First-principles data

- Zr2InN (space group R-3m), (11-20) surface, 6.5 Å film: r2SCAN surface energy 1.67 J/m2
- HgZn3S3Te (space group P3m1, No. 156), (11-20) surface, film thickness 4.0 Å: r2SCAN+SOC (remark: doubtful: it includes the strain energy of another functional's geometry) surface energy 0.21 J/m2
- Hf2N2Se (space group Immm, No. 71), (100) surface, film thickness 12.4 Å: PBEsol surface energy 1.76 J/m2
- RaAs2O6 (space group P-31m, No. 162), (10-11) surface, film thickness 3.5 Å: PBEsol surface energy 0.38 J/m2
- AgCuZn2 (space group I-4m2, No. 119), (100) surface, film thickness 9.3 Å: PBEsol surface energy 1.35 J/m2
- Zr2Co2Sn (space group Cmmm, No. 65), (100) surface, film thickness 3.9 Å: LDA surface energy 2.21 J/m2
- GaAl2N3 (space group I-4m2, No. 119), (100) surface, film thickness 9.4 Å: TM (remark: doubtful: it includes the strain energy of another functional's geometry) surface energy 2.39 J/m2
- Ta2CN (space group Cmc21, No. 36), (110) surface, film thickness 4.1 Å: r2SCAN surface energy 2.81 J/m2
- Y2Al3Si2 (space group C2/m, No. 12), (100) surface, film thickness 19.8 Å: PBEsol surface energy 1.40 J/m2
- BaRhIrSn2 (space group P4/nmm, No. 129), (100) surface, film thickness 9.2 Å: r2SCAN+SOC (remark: doubtful: it includes the strain energy of another functional's geometry) surface energy 0.91 J/m2
- Heusler FeCo2Ga, (110) surface, film thickness 6.0 Å: PBEsol surface energy 2.38 J/m2
- Y6Bi3TeSe2 (space group C2/m, No. 12), (010) surface, film thickness 12.8 Å: r2SCAN surface energy 0.98 J/m2
- CsK2OsO4 (space group I-4m2), (100) surface, 9.6 Å film: PBEsol surface energy 0.40 J/m2
- Ni3Si (space group Pm-3m), (311) surface, 7.3 Å film: LDA (remark: doubtful: it includes the strain energy of another functional's geometry) surface energy 2.80 J/m2
- In2HfCl2Br4 (space group C2/m, No. 12), (001) surface, film thickness 6.0 Å: MACE-MPA-0 (machine-learned potential) surface energy 0.02 J/m2
- Co4Ga3Al (space group P4/mmm), (110) surface, 4.0 Å film: PBEsol surface energy 2.03 J/m2
- Sc4ZrRh5 (space group P4/mmm), (110) surface, 4.5 Å film: PBEsol surface energy 1.68 J/m2
- Zr2Ga (space group P63/mmc, No. 194), (10-10) surface, film thickness 4.2 Å: r2SCAN surface energy 1.96 J/m2
- cubic UNi2Sn, (110) surface, film thickness 4.5 Å: PBEsol+SOC surface energy 1.55 J/m2
- ZnGa4As4S (space group R3m, No. 160), (11-20) surface, film thickness 4.0 Å: MACE-MPA-0 (machine-learned potential) surface energy 0.48 J/m2
- ordered CdSe0.5Te0.5 (space group Pmc21, No. 26), (110) surface, film thickness 11.5 Å: HSE12s+SOC (remark: doubtful: it includes the strain energy of another functional's geometry) surface energy 0.24 J/m2
- YbCuAs2 (space group P4/nmm, No. 129), (100) surface, film thickness 9.7 Å: r2SCAN+SOC (remark: doubtful: it includes the strain energy of another functional's geometry) surface energy 1.12 J/m2
- Sn3Sb2As (space group I4/mmm), (100) surface, 8.5 Å film: HSE12 (remark: doubtful: it includes the strain energy of another functional's geometry) surface energy 0.33 J/m2
- CuPSe (space group Pnma, No. 62), (001) surface, film thickness 10.7 Å: r2SCAN-L (remark: doubtful: it includes the strain energy of another functional's geometry) surface energy 0.99 J/m2